Q: What does r²SCAN give for neutral antisite sulfur on the selenium sublattice (SSe) (next to 3 Cd and 1 Pb) in Pb3Cd3S4Se2 (Cm) (36-atom cell, from the pure elements)?
A: The ΔEf is -0.1 eV.

Task: estimate the r²SCAN result for a neutral phosphorus-site vacancy (VP) (site 1 of 4) in indium gallium phosphide InGa6P7 (Imm2) (28-atom cell, from the pure elements).
Answer: ΔEf 3.8 eV

Task: estimate the LDA result for a neutral indium self-interstitial (In_i) in indium gallium aluminum arsenide In2GaAlAs4 (I-42m) (40-atom cell, from the pure elements) (remark: doubtful: it includes the strain energy of another functional's geometry).
Answer: ΔEf 2.0 eV

Q: What does GGA-PBEsol give for a neutral manganese-site vacancy (VMn) (next to 10 Mn and 2 Si) in manganese silicide Mn5Si (P-62m) (36-atom cell, Mn-rich)?
A: The ΔEf is 2.4 eV.

Task: estimate the LDA result for a neutral zirconium-site vacancy (VZr) in cubic zirconium(III) nitride (32-atom cell, N-rich) (remark: doubtful: it includes the strain energy of another functional's geometry).
Answer: ΔEf -0.3 eV

Q: What does PET-OMat-S (machine-learned potential) give for neutral antisite silicon on the germanium sublattice (SiGe) (next to 1 Si and 3 Sn) in SnGe4Si9 (R3m) (42-atom cell, from the pure elements)?
A: The ΔEf is 0.0 eV.

Q: What does LAK give for a neutral aluminum self-interstitial (Al_i) in Al8As7Sb (Cm) (48-atom cell, from the pure elements) (remark: doubtful: it includes the strain energy of another functional's geometry)?
A: The ΔEf is 4.1 eV.

Task: estimate the r²SCAN result for a neutral chromium-site vacancy (VCr) in intermetallic CrNi3 (P6_3/mmc) (24-atom cell, Ni-rich).
Answer: ΔEf 1.9 eV

Q: What does WC give for a neutral As-on-Al antisite (next to 4 As) in In3Al2P2As3 (Imm2) (30-atom cell, from the pure elements) (remark: doubtful: it includes the strain energy of another functional's geometry)?
A: The ΔEf is 2.3 eV.

Task: estimate the PET-MAD-S 1.6 (machine-learned potential) result for a neutral silicon-site vacancy (VSi) (next to 3 Co, 4 Hf, 1 Si and 1 Zr) in hafnium zirconium cobalt silicide Hf2ZrCo2Si3 (Cmcm) (48-atom cell, from the pure elements).
Answer: ΔEf 3.1 eV

Task: estimate the r²SCAN result for a neutral calcium-site vacancy (VCa) in intermetallic CaLaPdCu (F-43m) (32-atom cell, from the pure elements) (remark: doubtful).
Answer: ΔEf 1.8 eV

Task: estimate the HSE result for a neutral Ti vacancy in TiV2Sn (P42/mmc) (32-atom cell, from the pure elements) (remark: doubtful: it includes the strain energy of another functional's geometry).
Answer: ΔEf 1.0 eV

Task: estimate the LDA result for a neutral scandium-site vacancy (VSc) in scandium germanide ScGe3 (Cmcm) (32-atom cell, Ge-rich) (remark: doubtful: it includes the strain energy of another functional's geometry).
Answer: ΔEf 2.0 eV

Task: estimate the r²SCAN result for a neutral Se-on-Ni antisite (6-fold site) in PdNi5Se8 (I-4m2) (28-atom cell, from the pure elements).
Answer: ΔEf 2.5 eV

Task: estimate the GGA-PBEsol result for a neutral Ti vacancy in ZrTiNb2N4 (P3m1) (32-atom cell, from the pure elements).
Answer: ΔEf 4.2 eV

Task: estimate the r2SCAN+D3(BJ) result for neutral antisite tellurium on the zinc sublattice (TeZn) in Cd3ZnSe2Te2 (Amm2) (32-atom cell, from the pure elements) (remark: doubtful: it includes the strain energy of another functional's geometry).
Answer: ΔEf 2.5 eV